{"compound": "the aqueous reaction CH3C(O)OOH + H13FSi9 (SMILES F[Si]12[SiH2][SiH]3[SiH2][SiH]([SiH2][SiH]1[SiH2]3)[SiH2]2) → CH3COOH + H13FOSi9 (SMILES F[Si]12O[SiH2][SiH]3[SiH2][SiH]([SiH2][SiH]1[SiH2]3)[SiH2]2)", "system": "undissociated molecules at 1 mol/L in pure water, no explicit solvent", "method": "PBE0-D3(BJ)/SMD//B3LYP-D4", "remark": "checked against only a few measurements", "free energy of reaction ΔG_r (T = 25 °C) [kJ mol⁻¹]": -483.0}
{"compound": "reaction H2O + Sn(OH)3(OSnF(OH)2) → SnF(OH)3 + Sn(OH)4 in aqueous solution", "system": "solutes in molecular (undissociated) form, 1 M in pure water, implicit solvation only", "method": "r2SCAN-D4/SMD//B3LYP-D4", "remark": "checked against only a few measurements", "free energy of reaction ΔG_r (T = 25 °C) [kJ mol⁻¹]": -6.5}
{"compound": "reaction Cl2 + In(OH)2(AsH2)(H2O) → AsH2Cl + InCl(OH)2(H2O) in aqueous solution", "system": "solutes in molecular (undissociated) form, 1 M in pure water, implicit solvation only", "method": "ωB97M-V/C-PCM//B3LYP-D4", "remark": "checked against only a few measurements", "free energy of reaction ΔG_r (T = 25 °C) [kJ mol⁻¹]": -249.9}
{"compound": "reaction HCl + Hf(OH)3(NHHf(OH)3) → Hf(OH)3(NH2) + HfCl(OH)3 in aqueous solution", "system": "solutes in molecular (undissociated) form, 1 M in pure water, implicit solvation only", "method": "DLPNO-CCSD(T)/CBS//B3LYP-D4 plus ωB97M-V/SMD solvation", "remark": "checked against only a few measurements", "free energy of reaction ΔG_r (T = 25 °C) [kJ mol⁻¹]": -108.1}
{"compound": "reaction SiF3(CH3) + NH2OH → CH4 + SiF3(ONH2) in aqueous solution", "system": "solutes in molecular (undissociated) form, 1 M in pure water, implicit solvation only", "method": "DLPNO-CCSD(T)/CBS//B3LYP-D4 plus ωB97M-V/SMD solvation", "remark": "checked against only a few measurements", "free energy of reaction ΔG_r (T = 25 °C) [kJ mol⁻¹]": -68.0}
{"compound": "reaction H2O2 + GeH3(GeH3) → H2O + GeH2(OH)(GeH3) in aqueous solution", "system": "solutes in molecular (undissociated) form, 1 M in pure water, implicit solvation only", "method": "DLPNO-CCSD(T)/CBS//B3LYP-D4 plus ωB97M-V/SMD solvation", "remark": "checked against only a few measurements", "free energy of reaction ΔG_r (T = 25 °C) [kJ mol⁻¹]": -363.0}
{"compound": "the aqueous reaction HCl + Al(OH)2(SbH2)(H2O) → AlCl(OH)2(H2O) + SbH3", "system": "undissociated molecules at 1 mol/L in pure water, no explicit solvent", "method": "PBE0-D3(BJ)/SMD//B3LYP-D4", "remark": "checked against only a few measurements", "free energy of reaction ΔG_r (T = 25 °C) [kJ mol⁻¹]": -113.9}
{"compound": "reaction H2O2 + Sn(OH)3(OSi(OH)3) → Sn(OH)3(OOH) + Si(OH)4 in aqueous solution", "system": "solutes in molecular (undissociated) form, 1 M in pure water, implicit solvation only", "method": "ωB97M-V/C-PCM//B3LYP-D4", "remark": "checked against only a few measurements", "free energy of reaction ΔG_r (T = 25 °C) [kJ mol⁻¹]": 15.3}
{"compound": "the aqueous reaction H2O2 + Si(OH)(SiH3)3 → Si(OH)(OOH)(SiH3)2 + SiH4", "system": "undissociated molecules at 1 mol/L in pure water, no explicit solvent", "method": "ωB97M-V/C-PCM//B3LYP-D4", "remark": "checked against only a few measurements", "free energy of reaction ΔG_r (T = 25 °C) [kJ mol⁻¹]": -88.5}
{"compound": "reaction NH2OH + Al(OH)2(NHAl(OH)2(H2O))(H2O) → Al(OH)2(ONH2)(H2O) + Al(OH)2(NH2)(H2O) in water", "system": "solutes in molecular (undissociated) form, 1 M in pure water, implicit solvation only", "method": "DLPNO-CCSD(T)/CBS//B3LYP-D4 plus ωB97M-V/SMD solvation", "remark": "checked against only a few measurements", "free energy of reaction ΔG_r (T = 25 °C) [kJ mol⁻¹]": -60.1}
{"compound": "the aqueous reaction H2O + Si2H6 → SiH2(OH)(SiH3) + H2", "system": "undissociated molecules at 1 mol/L in pure water, no explicit solvent", "method": "ωB97M-V/C-PCM//B3LYP-D4", "remark": "checked against only a few measurements", "free energy of reaction ΔG_r (T = 25 °C) [kJ mol⁻¹]": -56.1}
{"compound": "the aqueous reaction H2O2 + Zn(OH)(OGa(OH)2(H2O))(H2O)2 → Zn(OH)(OOH)(H2O)2 + Ga(OH)3(H2O)", "system": "undissociated molecules at 1 mol/L in pure water, no explicit solvent", "method": "ωB97M-V/C-PCM//B3LYP-D4", "remark": "checked against only a few measurements", "free energy of reaction ΔG_r (T = 25 °C) [kJ mol⁻¹]": 85.8}
{"compound": "reaction H2O + SiH(GeH3)2(SiH3) → Si(OH)(GeH3)2(SiH3) + H2 in aqueous solution", "system": "solutes in molecular (undissociated) form, 1 M in pure water, implicit solvation only", "method": "PBE0-D3(BJ)/SMD//B3LYP-D4", "remark": "checked against only a few measurements", "free energy of reaction ΔG_r (T = 25 °C) [kJ mol⁻¹]": -30.3}
{"compound": "reaction H2O2 + Si2H6 → H2O + SiH2(OH)(SiH3) in aqueous solution", "system": "solutes in molecular (undissociated) form, 1 M in pure water, implicit solvation only", "method": "PBE0-D3(BJ)/SMD//B3LYP-D4", "remark": "checked against only a few measurements", "free energy of reaction ΔG_r (T = 25 °C) [kJ mol⁻¹]": -399.2}
{"compound": "the aqueous reaction Si(OH)3(CH3) + H3PO4 → CH4 + Si(OH)3(OP(O)(OH)2)", "system": "undissociated molecules at 1 mol/L in pure water, no explicit solvent", "method": "ωB97M-V/C-PCM//B3LYP-D4", "remark": "checked against only a few measurements", "free energy of reaction ΔG_r (T = 25 °C) [kJ mol⁻¹]": -102.0}
{"compound": "the aqueous reaction CH3C(O)OOH + Ge(OH)(SiH3)3 → CH3COOH + Ge(OH)(SiH3)2(OSiH3)", "system": "undissociated molecules at 1 mol/L in pure water, no explicit solvent", "method": "LC-ωPBE-D3(BJ)/SMD//B3LYP-D4", "remark": "checked against only a few measurements", "free energy of reaction ΔG_r (T = 25 °C) [kJ mol⁻¹]": -437.4}